Simulation summary

formula & space group & experiment & method & calculated least direct gap with spin-orbit coupling [eV] \\
\hline
monoclinic Ca$_2$O$_5$Te & C2/c & - & r2SCAN & 3.43 \\
half-Heusler PtSnZr & - & - & r2SCAN & 1.90 \\
trigonal PtSSe & P3m1 & - & r2SCAN+rVV10 & 0.72 \\
rhombohedral SbI3 & R-3 & band gap = 2.3 eV & r2SCAN+rVV10 & 1.92 \\
CsCdAuS2 & Cmme & - & r2SCAN+rVV10 & 2.51 \\